{"compound": "low-density a-InGaZnO4 (ρ = 5.24 g/cm³)", "system": "O atom (bonded to 2 In and 1 Ga; 3.36 Å from the defect) at interstitial H (charge -1; as a hydroxyl; nearest metals Ga at 2.4 Å, Zn at 2.5 Å, Ga at 3.1 Å, Ga at 3.6 Å and Zn at 3.6 Å)", "method": "DFT-r2SCAN", "remark": "such values missed their lab check; a learned potential made the glass; it may ionize in a larger cell; metals trap two of the electrons, and in HSE06 such forms are almost never as stable as charge +1; includes a lasting rearrangement of the glass", "quadrupole coupling C_Q of ¹⁷O [MHz]": 3.85, "field-gradient asymmetry η": 0.81}
{"compound": "gas-phase reaction CrF3 → CrF2 + F", "method": "a collision-limit estimate on ωB97M-V//PBE0-D3(BJ)", "remark": "not checked against measurements", "log10 of an upper bound on the high-pressure rate constant in s⁻¹ (200 °C)": -31.8, "log10 of an upper bound on the high-pressure rate constant in s⁻¹ (300 °C)": -23.3, "log10 of an upper bound on the high-pressure rate constant in s⁻¹ (400 °C)": -17.3}
{"compound": "atomic H adsorbed on amorphous Si2N2O with 1.7 NH2, 3.4 OH and 3.4 NH per nm²", "system": "coverage 0.85 per nm²", "method": "RPBE-D3//r2SCAN+rVV10", "remark": "not checked against measurements; one small patch, and a learned potential made the glass; the surface is metastable, as it has a lower form", "adsorption energy (negative if bound) [eV]": -0.11, "adsorption energy (against half a free H2 molecule) [eV]": 2.18}
{"compound": "wurtzite GaN", "system": "As–H defect pair (As_N–H_i), charge +1, Cs symmetry, local vibrational mode: the highest of 4, mainly a stretch of N-H", "method": "PBEsol at r2SCAN's lattice", "harmonic wavenumber (72-site cell, one k-point) [cm-1]": 2916}
{"compound": "aqueous [In(C3H4N2)(H2O)5]³⁺", "system": "octahedral, singlet, ligand bound by 1 ring N, protonated at ring N; ligand, in any protonation state: imidazole", "method": "ωB97M-V/SMD//B3LYP-D4 with no outer waters", "HOMO energy [eV]": -9.689, "LUMO energy (may be a diffuse state) [eV]": -0.106, "continuum solvation energy [kJ/mol]": -1784.7, "dipole moment (about the center of mass) [D]": 8.81}
{"compound": "clean W(110)", "system": "reaction HfCp(OMe)3 → C8H13HfO3* + H* (by C-H scission; HfCp(OMe)3 = (cyclopentadienyl)trimethoxohafnium) at a full inhibitor layer of butanethiol (bound by BuSH → C4H9* + S* + ½ H2; 2.7 per nm²), surface cell area 1.48 nm², p = 10 Pa", "method": "transition-state theory on optB88-vdW//r2SCAN+rVV10", "remark": "not checked against measurements; assumes that the H is carried off; with estimated vibrations", "log10 of the net rate per site in s⁻¹, ignoring competing reactions (150 °C)": -6.3, "log10 of the net rate per site in s⁻¹, ignoring competing reactions (250 °C)": -6.5, "log10 of the net rate per site in s⁻¹, ignoring competing reactions (350 °C)": -6.6}
{"compound": "freestanding (111)-oriented monoclinic HfO2 (P21/c) thin film with a thickness of 5 cation layers", "system": "HCl uptake: 3 per 49 Å² per face", "method": "r2SCAN+rVV10", "remark": "not checked against measurements; sensitive to the arrangement of H", "mean cation Bader charge in cation layer 1 (counted from the face with the higher vacuum level) [e]": 2.63, "mean cation Bader charge in cation layer 2 (counted from the face with the higher vacuum level) [e]": 2.65, "mean cation Bader charge in cation layer 3 (counted from the face with the higher vacuum level) [e]": 2.65, "mean cation Bader charge in cation layer 4 (counted from the face with the higher vacuum level) [e]": 2.65, "mean cation Bader charge in cation layer 5 (counted from the face with the higher vacuum level) [e]": 2.63}
{"compound": "H_i in a-In-Ga-Zn-O (In:Ga:Zn = 1:3:6)", "system": "per-site values, averaged", "method": "DFT-HSE06", "remark": "a learned potential made the glass; probably too shallow; leaves out levels buried in the valence band, so may be too shallow", "filled Kohn-Sham level of H relative to the conduction band minimum (charge -1) [eV]": -2.16}
{"compound": "Si dangling bond back-bonded to two Si and one O near the interface of the HfO2/SiO2/Si(001) stack", "system": "0.6 Å into the Si from interface 1, the upper (001) face of Si against SiO2, total charge 0, reaction: Si• + NH3 → Si-NH2 + H", "method": "DFT-r2SCAN", "remark": "one path at one site in one model; the bonds that change differ from those named; the released atom ends up bonded, not free; may include a change elsewhere in the stack; the products have a lower arrangement; only H's modes are counted; not checked against measurements", "zero-point correction to the forward barrier (with hydrogen) [eV]": -0.225, "zero-point correction to the forward barrier (with deuterium) [eV]": -0.159, "zero-point correction to the reverse barrier (with hydrogen) [eV]": -0.098, "zero-point correction to the reverse barrier (with deuterium) [eV]": -0.069, "zero-point correction to the reaction energy (with hydrogen) [eV]": -0.127, "zero-point correction to the reaction energy (with deuterium) [eV]": -0.090}
{"compound": "h-BN-like bulk Al0.67Sc0.33N (layers kept flat) with 18.8% of the cations replaced by Ca and 6.25% of the N atoms removed for charge compensation", "system": "stress-free, Al23Sc16Ca9N45 SQS supercell, one configuration", "method": "r2SCAN+rVV10", "remark": "not checked against measurements", "energy relative to the wurtzite phase [meV per formula unit]": 56.7}
{"compound": "non-crystalline In–Ga–Zn oxide with [In]:[Ga]:[Zn] = 4:2:3", "system": "O atom (bonded to 1 In, 1 Ga and 2 Zn at 1.92 to 2.10 Å), quenched, defect-free, sample ID 5", "method": "LAK on r2SCAN geometries", "remark": "such values missed their lab check; a learned potential made the glass; the sign means little, as η is near 1", "quadrupole coupling C_Q of ¹⁷O [MHz]": 1.46}
{"compound": "Ga_Si defect 0.6 Å beneath the Ni-terminated (100) surface of δ-Ni2Si", "system": "b < a < c setting", "method": "RPBE on rescaled rev-vdW-DF2 geometries", "remark": "the same calculation in rev-vdW-DF2 missed its lab check on pure metals; the clean slab may be magnetic", "substitution energy (Ga taken from gaseous GaH3 minus 3/2 H2, Si returned to solid Si) [eV]": -0.69}
{"compound": "non-crystalline In–Ga–Zn oxide with [In]:[Ga]:[Zn] = 2:1:3", "system": "In atom (neighbours O at 2.06, 2.07, 2.08, 2.18 and 2.28 Å; nearest metal Ga at 3.27 Å; 4.31 Å from the defect) at an O vacancy (charge +1; the missing O was bonded to 2 In and 2 Zn; nearest metals Zn at 2.0 Å, In at 2.1 Å, In at 2.4 Å, Zn at 2.8 Å and In at 3.4 Å)", "method": "LAK on r2SCAN geometries", "remark": "a learned potential made the glass; it may ionize in a larger cell; this form is never the stable one in HSE06", "net s spin on the atom (in its PAW sphere) [electrons]": 0.003, "net p spin on the atom (in its PAW sphere) [electrons]": 0.000, "net d spin on the atom (in its PAW sphere) [electrons]": 0.000}
{"compound": "H_i in a-In-Ga-Zn-O (In:Ga:Zn = 4:1:1)", "system": "-1 charge state, hydroxyl O coordinated to In (2.16 Å), Zn (2.21 Å) and In (2.40 Å), H 1.52 Å from its second-nearest O", "method": "DFT-r2SCAN", "remark": "a learned potential made the glass; this method's wavenumbers just missed their lab check", "harmonic O-H stretch wavenumber [cm-1]": 2920, "O-H bond length [Å]": 1.002, "Bader charge of H [e]": 0.62}
{"compound": "cristobalite-like GeSe2", "space_group": "I-42d, No. 122", "system": "Mo replacing Ge (MoGe), each chemical potential set to the energy per atom of the pure element", "method": "DFT-HSE06", "remark": "a hybrid suits this metal reservoir poorly; not checked against measurements", "formation energy with Fermi level in mid gap [eV]": 0.84, "most stable charge with Fermi level in mid gap [e]": 0.00, "formation energy with Fermi level at valence band top (charge +1) [eV]": 0.02, "formation energy with Fermi level at valence band top (charge 0) [eV]": 0.84, "formation energy with Fermi level at valence band top (charge -1) [eV]": 2.58, "formation energy with Fermi level at valence band top (charge -2) [eV]": 4.42}
{"compound": "reaction Ru(EtCp)(dmpd)* + H* → Ru(dmpd)* + EtCpH* on Ru(10-15)", "system": "EtCpH: 1-ethylcyclopentadiene, dmpd: 2,4-dimethylpentadienyl", "method": "harmonic transition-state theory on RPBE//rev-vdW-DF2", "remark": "the path may rise further; the barrier may be far too high, as the path may not begin at the reactant's lowest pose; only an estimate, as no saddle converged", "log10 of the forward rate constant in s⁻¹ (200 °C, per site at unit coverages)": -7.7, "log10 of the forward rate constant in s⁻¹ (300 °C, per site at unit coverages)": -4.0, "log10 of the forward rate constant in s⁻¹ (400 °C, per site at unit coverages)": -1.5, "log10 of the backward rate constant in s⁻¹ (300 °C, per site at unit coverages)": -12.1}
{"compound": "CHNC on the Si-terminated IrSi(011) surface (axes b < a < c)", "method": "rev-vdW-DF2", "remark": "this method missed its lab check", "formation energy (against CH4(g), NH3(g) and H2(g)) [eV]": 3.77}
{"compound": "gas-phase reaction Si(CH3)3(NHSi(CH3)3) + SiF(OSiH3)3 → SiF(CH3)3 + Si(CH3)3(NHSi(OSiH3)3)", "system": "second reactant: a molecular model of a fluoride; surface modeled: silica", "method": "PW6B95-D3(BJ)//ωB97X-D3(BJ)", "remark": "not checked against measurements", "reaction enthalpy at 298 K [kJ/mol]": -21.3}
{"compound": "single Ir_Si defect 3.1 Å beneath the Si-terminated (111) surface of C54-TiSi2", "system": "crystal axes a, b, c in order of increasing length", "method": "rev-vdW-DF2", "remark": "the clean surface is partly reconstructed", "height of Ir above the clean surface's top atoms [Å]": -3.04, "displacement of Ir from the lattice site [Å]": 0.13, "distance from Ir to the nearest Si [Å]": 2.51, "distance from Ir to the nearest Ti [Å]": 2.63, "Bader charge of Ir [e]": -1.43, "largest displacement of a host atom [Å]": 0.21}
{"compound": "(100) surface of Si0.5Ge0.5 in the 2×1 reconstruction with one H at each end of every dimer", "system": "etch step (*Si)Si(OH)3 + H2O(g) → *SiH + Si(OH)4(g) (H2O breaking the last Si-Si back bond; once the site has reacted with 2 H2O), site: Si, initial bonds (Å): O 1.63, O 1.64, O 1.65, Si 2.36, bond broken: 2.36 Å, cell area: 1.22 nm²", "method": "HSE06-D3(BJ)//r2SCAN+rVV10 with a ωB97M-V cluster correction", "remark": "r2SCAN+rVV10 missed its lab check on barriers; one random arrangement of the alloy", "activation barrier (from the adsorbed state) [eV]": 1.47, "transition-state energy (relative to the separated reactants) [eV]": 1.05}
{"compound": "gaseous C2F", "system": "name: fluoroethynyl radical", "method": "CCSD(T)//ωB97X-D3(BJ)", "adiabatic ionization energy [eV]": 11.21, "adiabatic electron affinity [eV]": 3.25}
{"compound": "cyclo-CCHCHCHCH_ads at the Mo(110) surface", "method": "rev-vdW-DF2", "net Bader charge on the adsorbate [e]": -0.98, "work function change on adsorption (one adsorbate per 1.12 nm²) [eV]": -0.52, "highest harmonic wavenumber of the adsorbate [cm-1]": 3118}
{"compound": "isolated slab of 6 cation layers cleaved from bulk brookite TiO2 parallel to (100)", "system": "reference cell for hkl: 9.2 × 5.4 × 5.1 Å, adsorbate loading per face: 3 H2O per 28 Å²", "method": "one-shot HSE06 on r2SCAN+rVV10 orbitals and geometries", "remark": "not checked against measurements; some molecules are loosely bound and turn easily; sensitive to the arrangement of H", "change in ionisation energy from the bare film (from the bulk band edge, mean of both faces) [eV]": -1.17}
{"compound": "the aqueous conversion of [Cu(OH)(H2O)5]⁺ (octahedral, doublet) to [Cu(OH)(H2O)3]⁺ (square planar, doublet)", "system": "balanced by liquid water", "method": "PBE0-D3(BJ)/SMD//B3LYP-D4 with no outer waters", "remark": "not checked against measurements", "standard Gibbs energy change at 25 °C [kJ/mol]": 8.0}
{"compound": "As-site-doped InAs (F-43m) with 2.8×10²⁰ Se atoms per cm³ (1.56% of that sublattice)", "system": "non-SOC calculation, ordered array of charge-neutral dopants, undoped r2SCAN+rVV10 cell parameters", "method": "TASK on r2SCAN geometries", "remark": "the same calculation in HSE06 missed its lab check; the sampled k-points may miss some valleys", "Fermi level above the valence band edge [eV]": 1.774, "rise of the absorption edge [eV]": 1.217, "optical effective mass of the electrons [m_e]": 0.259, "unscreened plasma energy [eV]": 1.22}
{"compound": "the reaction Ta(NH2)I2* → TaI2* + NH2* on N-terminated ε-TaN(10-11)", "method": "rev-vdW-DF2", "remark": "this method missed its lab check", "activation barrier from the adsorbed reactant [eV]": 0.65}
{"compound": "As_Cu in Cu(100) (site depth 3.6 Å)", "method": "BEEF-vdW on rescaled rev-vdW-DF2 geometries", "remark": "the same calculation in rev-vdW-DF2 missed its lab check on pure metals", "substitution energy (As taken from gaseous AsH3 minus 3/2 H2, Cu returned to solid Cu) [eV]": -0.48, "segregation energy (from the like site 5.4 Å deep, negative if this site is favored) [eV]": 0.03}
{"compound": "a shorted capacitor of wurtzite AlN (0001) between Mo(110) electrodes", "system": "6 cation planes thick, bcc Mo strained to fit the film, abrupt single-domain model", "method": "LDA on r2SCAN+rVV10 geometries", "remark": "the same calculation in HSE06 missed its lab check; the film is so thin that its interfaces distort its middle", "electron barrier (interface that the polarization points away from) [eV]": 1.95, "electron barrier (interface that the polarization points toward) [eV]": 2.54, "hole barrier (interface that the polarization points away from) [eV]": 2.40, "hole barrier (interface that the polarization points toward) [eV]": 1.80}
{"compound": "Hf3Ir5B2", "space_group": "P4/mbm", "system": "r2SCAN structure", "method": "r2SCAN with spin–orbit coupling + Boltzmann transport with a constant mean free path", "remark": "not checked against measurements", "transverse orbital magnetoresistance Δρ/ρ (averaged over three axes, with field times mean free path at 100 T nm) [%]": 1.0, "transverse orbital magnetoresistance Δρ/ρ (averaged over three axes, with field times mean free path at 1000 T nm) [%]": 67, "longitudinal orbital magnetoresistance Δρ/ρ (averaged over three axes, with field times mean free path at 100 T nm) [%]": 0.37, "longitudinal orbital magnetoresistance Δρ/ρ (averaged over three axes, with field times mean free path at 1000 T nm) [%]": 14}
{"compound": "HfZrO4", "space_group": "P-1", "system": "W on Zr's site, an ordered alloy", "method": "r2SCAN with HSE06 band edges", "highest stable charge [e]": 2}
{"compound": "B20 CoSi(001)/N/B20 CoSi(001) junction with 7.8 N atoms/nm²", "system": "from bottom to top, no twist between close-packed directions", "method": "DFT-r2SCAN", "remark": "an idealized interface; a lower structure may exist", "net Bader charge per area of the N [e/nm²]": -16.4}
{"compound": "methylated amorphous SiO2 (a model of SiOCH), with 2.8 Si-CH3 and 1.4 OH per nm²", "system": "reaction O-H* + Ru(dmpd)2 → O-Ru(dmpd)* + Hdmpd (Ru(dmpd)2 = bis(2,4-dimethylpentadienyl)ruthenium) at a full inhibitor layer of (dimethylamino)trimethylsilane (bound by SiMe3(NMe2) + H* → SiC3H9* + C2H7N; 0.7 per nm²), 1.45 nm² cell, gas at 10 Pa", "method": "transition-state theory on optB88-vdW//r2SCAN+rVV10", "remark": "not checked against measurements; one patch of a glass that a learned potential made; the slab may have a lower form; with estimated vibrations", "log10 of the net rate per site in s⁻¹, ignoring competing reactions (150 °C)": -7.9, "log10 of the net rate per site in s⁻¹, ignoring competing reactions (250 °C)": -6.6, "log10 of the net rate per site in s⁻¹, ignoring competing reactions (350 °C)": -5.7}